Computed values

tetragonal TiTa3 in P4/mmm by PBEsol -> near-Fermi-level density of states (DOS, window half-width ≈ 0.2 eV) 1.614 states/eV per atom, mean Fermi speed 4.063 10⁵ m/s
tetragonal RbI2 in I4/mmm by PET-OMAD-S (machine-learned potential) (remark: without LO-TO splitting) -> maximum zone-center phonon frequency (no LO-TO splitting) 164 1/cm